Computed values

SevenNet-0 (machine-learned potential) run on PdNiGe₂ in Pmn2₁ finished: bulk modulus B = 118 GPa
PBE+D3(BJ) run on TaS₂ in R3̄m, atomically thin sheet, 3L finished: D(E) averaged from about 0.2 eV below to about 0.2 eV above EF = 0.480 states/eV per atom
DFT (PBEsol) run on TlPbPS₄ in Pnma, As at the P position, 1 out of 4 finished: a-axis length = 12.50 angstrom, lattice parameter b = 6.531 angstrom, unit-cell parameter c = 8.471 angstrom, average bond length at the dopant site (4 nearest neighbors) = 2.178 angstrom, change in cell volume per atom = 0.744 %
PET-OMat-S (machine-learned potential) run on Ru2GeSi in P21, (100) surface, 14.4 Å film finished: surface formation energy = 1.8 J/m²
DFT (PBE) run on RbHg₄As₃ in P4/mmm, Se at the As position (1-fold site), 16.7% Se substitution finished: D(E) averaged from about 0.4 eV below to about 0.4 eV above EF = 0.348 states/eV per atom
DFT (PBEsol) run on PtSn₄ in Ccce, (110) facet, film thickness 8.4 Å finished: D(E) averaged from about 0.2 eV below to about 0.2 eV above EF = 0.465 states/eV per atom
DFT (PBEsol) run on CuZnS2 in P-4m2 finished: D(E) averaged from about 0.4 eV below to about 0.4 eV above EF = 0.543 states/eV per atom
DFT (PBEsol) run on HfTaC2 in P4/mmm, neutral Hf-on-Ta antisite, 32-atom cell, from the pure elements finished: formation energy = -0.7 eV